According to r2SCAN ΔSCF, Zn on Cu's site in Cu2O (Pn-3m) (charge -1, atom: Cu with 2 O at 1.89 Å and 1 Zn at 2.48 Å, 2.5 Å from the defect) (remark: such values missed their lab check, which had only other elements; less sure, as charge may have moved towards the hole) has a Cu 2p binding energy shift with respect to the pristine bulk of -0.99 eV and a final-state contribution to the Cu 2p core-level shift relative to the perfect crystal of -0.42 eV.
At the optB86b-vdW on r2SCAN geometries level, diffusion of interstitial Ti in iridium monosilicide (Pnma) (b is the shortest and c the longest lattice vector) (remark: not checked against measurements) shows an activation energy for migration in the [010] direction of 1.18 eV, a migration barrier within the (100) plane of 1.18 eV, an activation energy for migration in three dimensions of 1.66 eV, a dissolution energy of Ti at the rate-limiting saddle point (reference: bulk titanium) of 2.12 eV, an E_int − E_min, with E_int for the true interstitial and E_min for the lowest-energy form, on a host site of 0.32 eV and a diffusion barrier between interstitial sites, excluding paths that rest on a host atom's site of 0.86 eV.
According to LAK on r2SCAN geometries, an O atom (bonded to 3 Ga; 3.57 Å from the defect) at an O vacancy (charge +2; the missing O was bonded to 3 Ga; nearest metals Ga at 1.6 Å, Ga at 2.5 Å, Ga at 2.7 Å, Ga at 3.2 Å and Ga at 3.3 Å) in amorphous Ga2O3 (remark: such values missed their lab check; a learned potential made the glass) has a C_Q(¹⁷O) of 6.29 MHz.
According to DD-PBE0 on HSE06 geometries, Au on Al's site in alpha-Al2O3 (R-3c) (charge +1, spin 1/2, about C1 symmetry, nucleus: O with 3 Al at 1.91 to 2.08 Å and 1 Au at 2.01 Å, 2.01 Å from the atom with the most spin) has a ¹⁷O isotropic hyperfine coupling constant of -16.1 MHz, a ¹⁷O anisotropic HFCC A_aniso (A∥ = A_iso + 2A_aniso) of -7.13 MHz, a ¹⁷O quadrupolar coupling constant C_Q of -6.99 MHz and a Voronoi spin population of the atom of 0.035 electrons.
At the HSE06 level, W on Hf's site next to interstitial H in HfZrO4 (Pc) (net spin 2 μB at charge +1 and 1 μB at charge 0, in a metastable form at charge 0) shows a donor level (+/0) above E_v of 4.92 eV and a donor level (+/0) below E_c of 0.70 eV.
At the optB88-vdW//rev-vdW-DF2 level, RuH(PF3)* on CsCl-structured RuSi(110), Ru/Si-terminated, precovered with 12.3 Si nm⁻² (supercell area of 0.97 nm²) (remark: the same calculation in rev-vdW-DF2 missed its lab check on clean surfaces; the surface itself rearranges) shows a formation energy ΔE_f with respect to solid ruthenium and gaseous HF, PH3 and H2 of -3.31 eV and a ΔΔE_ads vs. clean surface (positive = weaker binding) of -1.19 eV.
At the r2SCAN+rVV10 level, the reaction As-Se + HF → As-F + H-Se of one molecule with one As-Se bond in As2Se3 (amorphous) (attack on the As of an AsSe3 unit at one 2.49 Å bond chosen for a low saddle point, leaving Se shared by 2 As with a bridging angle of 90°) (remark: this method missed its lab check on reaction energies; a learned potential made the glass) shows a ΔE_rxn (vs. free molecule + empty glass, negative = favourable) of 0.31 eV.
According to RPBE on rescaled r2SCAN geometries, a free-standing 0.2 nm thick (11-20) film of Ni2Al3 (P-3m1) (1 atomic layer) has a Fermi-level DOS per atom of 0.862 states/(eV atom).